Calculated properties

According to r²SCAN, the (102) surface of Ca5GeSi2 (I4/mcm) has an E$_{surf}$ of 0.82 J m⁻².
At the r²SCAN level, tetragonal CuZr$_{2}$Mg (P4mm) shows an incompressibility of 77 GPa.